First-principles data

| compound | system | theory | remark | result |
|---|---|---|---|---|
| amorphous InGaZnO4 of low density (4.75 g/cm³) | O atom (bonded to 1 Ga and 3 Zn; 3.27 Å from the defect) at interstitial H (charge +1; as a hydroxyl; nearest metals Ga at 2.4 Å, Ga at 2.6 Å, Zn at 2.7 Å, Zn at 2.9 Å and In at 3.2 Å) | DFT (r2SCAN) | such values missed their lab check; a learned potential made the glass | ¹⁷O quadrupolar coupling constant C_Q -2.15 MHz; quadrupolar asymmetry parameter ηQ 0.44 |
| amorphous ternary oxide containing indium and gallium in a mole ratio of 1 to 1 | O atom (bonded to 2 In and 1 Ga at 2.02 to 2.10 Å), defect-free quenched configuration #1 | r²SCAN with semicore states | such values missed their lab check; a learned potential made the glass | ¹⁷O quadrupolar coupling constant C_Q 3.79 MHz |
| amorphous oxide with a metal composition of In:Ga:Zn = 5:1:6 | O atom (bonded to 1 In and 3 Zn; 3.05 Å from the defect) at an O vacancy (charge 0; the missing O was bonded to 1 In, 1 Ga and 2 Zn; nearest metals Ga at 1.7 Å, In at 1.8 Å, Zn at 1.9 Å, Zn at 2.8 Å and Zn at 2.9 Å) | HSE06 on r²SCAN geometries | such values missed their lab check; a learned potential made the glass | ¹⁷O quadrupolar coupling constant C_Q 1.58 MHz |
| amorphous oxide with a metal composition of In:Ga:Zn = 1:1:4 | O atom (bonded to 1 In, 1 Ga and 1 Zn; to 1 In, 1 Ga and 2 Zn without the defect; 2.10 Å from the defect) at an O vacancy holding one H (charge -1; as H on metal; the missing O was bonded to 1 In, 1 Ga and 2 Zn; nearest metals Zn at 1.6 Å, In at 1.6 Å, Zn at 2.1 Å, Zn at 2.4 Å and Ga at 2.9 Å) | HSE06 on r²SCAN geometries | such values missed their lab check; a learned potential made the glass; it may ionize in a larger cell; metals trap two of the electrons, and in HSE06 such forms are almost never as stable as charge +1 | ¹⁷O quadrupolar coupling constant C_Q 3.63 MHz |